one Y atom on free-standing monolayer 1H-MoS2 with O substituting both S atoms of one column, where it lands, in a periodic sheet of 81 atoms by r2SCAN+rVV10 => highest filled level relative to the vacuum (on the atom's side) -3.84 eV, lowest empty level relative to the vacuum (on the atom's side) -3.67 eV
single Ni atom on freestanding monolayer 1H-MoTe2 with a V_Mo defect, where it lands, in a periodic sheet of 62 atoms by r2SCAN+rVV10 (remark: the spin state depends on the k-mesh) => highest filled level relative to the vacuum (on the atom's side) -4.81 eV, lowest empty level relative to the vacuum (on the atom's side) -4.45 eV